DFT results

With r²SCAN on r²SCAN+rVV10 geometries, we obtain for a surface O atom (bonded to H and Si, and to Ga of the adsorbate; 0.1 Å above the adsorbate-free surface's top heavy atom) beside intact adsorbed GaMe2(OiPr) on hydroxylated α-cristobalite SiO₂(101) (single silanols, 4.9 OH/nm²) (0.61 nm⁻² coverage) a ground-state Bader charge of O of -1.55 e and a Bader charge on O in the core-hole state, including the charge of the hole of -1.02 e.

Calculations on an O atom (neighbours Ga at 1.82 Å (which has 4 O), Ga at 1.86 Å (4 O), Zn at 1.91 Å (3 O); 3.62 Å from the defect) at an O vacancy (charge 0; the missing O was bonded to 2 Ga and 1 Zn; nearest metals Ga at 0.9 Å, Ga at 2.0 Å, Zn at 2.2 Å, Zn at 2.9 Å and Ga at 3.2 Å) in amorphous In-Ga-Zn oxide (In:Ga:Zn = 2:3:1) with DFT (r2SCAN) (remark: not checked against measurements; a learned potential made the glass; includes a lasting rearrangement of the glass; with the core hole its sign may differ) yield a ΔE_B(O 1s, initial state) with respect to the pristine-film O average of 0.54 eV and an initial-state oxygen 1s core-electron binding energy minus that of the same atom without the defect of 0.72 eV.

With TASK on r²SCAN geometries, we obtain for the P63mc phase of InN incorporating 2.0×10²¹ Si atoms per cm³ in place of 6.25% of its In atoms (neutral dopants arranged periodically, fixed undoped r2SCAN cell, without spin-orbit interaction) (remark: not checked against measurements) an E_F − E_CBM of 1.965 eV.

With rev-vdW-DF2, we obtain for a HfSe₂-supported SnSSe layer (S-Sn-Se bottom to top) in AbC CbA registry (anion positions in capital letters, lowest plane first, strained to remove the lattice mismatch) (remark: not checked against measurements; rough, as the gap is nearly or fully closed; sensitive to the choice of valence shells) an energy referenced to the AbC AcB stacking order of 80.62 meV per unit cell and an interlayer distance between facing atomic planes of 3.630 angstrom.

Calculations on the reaction H2S(g) → S(surface) + H2(g) on initially bare Au(100), after adsorbing 3.0 S per nm² (1.34 nm² cell) with RPBE//r²SCAN+rVV10 (remark: r2SCAN+rVV10 missed its lab check) yield a mean energy change of the reaction on going from zero to this coverage of -0.08 eV.

With DFT (LDA), we obtain for a bilayer of H-WSeTe (Te-W-Se from the bottom) on H-WSeTe (Se-W-Te from the bottom) in AbA AcA stacking (sites lettered from the bottom, anions in capitals) (remark: not checked against measurements) a relative stacking energy (AbA BaB set to zero) of 95.06 meV per unit cell and an interlayer distance between facing atomic planes of 4.158 angstrom.

With HSE06 on r²SCAN+rVV10 geometries, we obtain for a polar o-phase (Pca21) HfO₂ (010) film with 3 layers of metal ions and vacuum on both sides (polar c axis, bare surfaces) (remark: not checked against measurements; it may have no barrier to the lower form; only metastable) an unsigned vacuum potential jump ΔV_vac between opposite faces of 0.24 eV.

With PBEsol on rescaled r²SCAN geometries, we obtain for a free-standing 2.84 nm thick (111) film of Al2Sc (space group Fd-3m) (25 atomic layers, both faces Al-terminated and cut 1.64 Å above the next Sc layer, 300 K, current along [1-21]) (remark: not checked against measurements) a ballistic conductance per width G/W at -0.2 eV relative to the Fermi level of 17.5 G₀/nm, a ballistic conductance per width G/W at -0.1 eV relative to the Fermi level of 17.8 G₀/nm, a ballistic conductance per width G/W at +0.1 eV relative to the Fermi level of 13.3 G₀/nm and a ballistic conductance per width G/W at +0.2 eV relative to the Fermi level of 11.8 G₀/nm.